DFT results

gaseous Co(CO)(NO)(py)⁻, doublet, anion of: carbonyl(nitrosyl)(pyridine)cobalt
functional: ωB97X-D3(BJ)
central atom–ligand distance d(Co–C): 1.771 angstrom
smallest cobalt–nitrogen internuclear separation (central atom to ligand): 1.738 angstrom
maximum centre-to-ligand Co–N distance: 1.927 angstrom
narrowest C–Co–N angle: 109 deg
widest C–Co–N angle: 120 deg
θ_N-Co-N: 131 deg